solid Ru(C11H19Si)2 (C11H19Si has SMILES CC1(C)C=C[C-]([Si](C)(C)C)C=C1), molecular crystal, space group P21/c, 8 formula units per primitive cell, hypothetical packing copied from the Fe analogue by rev-vdW-DF2 -> mean distance between bonded ruthenium and carbon atoms 2.206 Å, shortest nonbonded H...H distance between molecules 2.04 Å, minimum intermolecular C–H distance 2.75 Å, shortest nonbonded C...C distance between molecules 3.56 Å
α-cristobalite SiO2(101) with 4.9 single silanols per nm², band of the Si-O stretch of O bonded to Ru and Si (mixed with the bend of OH bonded to Ru and Si; one mode per cell) at the reacting site after the step O-Ru(EtCp)* + N2H4 → O-Ru(NHNH2)* + EtCpH (earlier: Ru(EtCp)(dmpd) binds at O-H and loses dmpd as Hdmpd; dmpd = 2,4-dimethylpentadienyl), 1.6 nm² cell by PBEsol (remark: the product may have lower forms) -> ⟨d⟩ of the stretching bonds 1.600 Å
MgO (space group #225), Na incorporated on the Mg sublattice paired with a vacant O site, charge 0, spin 1/2, about C4v symmetry, nucleus: Na with 5 O at 2.21 to 2.22 Å, part of the defect, 4.27 Å from the atom with the most spin by HSE06 -> ²³Na quadrupolar coupling constant C_Q 4.26 MHz, EFG asymmetry parameter η 0.00, ∫(ρ↑ − ρ↓) dV over the atom's Voronoi cell 0.107 electrons, s-orbital spin population in the atom's PAW sphere 0.005 electrons, atomic p spin population ρ_p (PAW sphere) 0.007 electrons
non-crystalline La₂O₃ layer over a non-crystalline HfO₂ underlayer, O atom (bonded to 4 La at 2.35 to 2.54 Å; 2.4 Å from the defect's centre; 3.1 Å into the amorphous La2O3 from the interface) at an O vacancy (charge +2; 3.5 Å into the amorphous La2O3 from the interface) in a stack by HSE06 ΔSCF (remark: atoms' shifts narrowly missed their lab check; one small model of the interface; includes a wider rearrangement of the stack) -> E_B(O 1s, with defect) − E_B(O 1s, same atom without defect) 0.11 eV
diffusion of the F interstitial or interstitialcy in bulk rock-salt TiN by PBEsol (remark: not checked against measurements) -> migration energy barrier 1.18 eV
the transition state for diffusion of H into the Si/Ti-terminated C54-TiSi2(131) surface, axes a < b < c, 1.4 H atoms/nm², between its most stable site up to 2.15 Å deep and that 2.15 to 4.3 Å deep by rev-vdW-DF2 -> lower transverse-mode frequency of hydrogen in the rigid-lattice approximation 590 cm-1, higher of the two H vibrational frequencies perpendicular to the path (host atoms fixed) 1137 cm-1
gaseous AlMe(OAc), name: (acetato)(methyl)aluminium by binary-encounter-Bethe (BEB) theory on G0W0 levels//ωB97X-D3(BJ) (remark: not checked against measurements) -> electron energy at the ionization cross section maximum 76 eV
single W adatom at a close-packed step on vicinal Nb(110) by transition-state theory on PBEsol (remark: the same calculation in r2SCAN+rVV10 missed its lab check on barriers; the adatom is metastable, as it's lower once it enters or rearranges the surface; the prefactor is assumed, and may be tenfold off) -> per-path rate constant for interlayer exchange down the step at 25 °C 3.3e+10 s⁻¹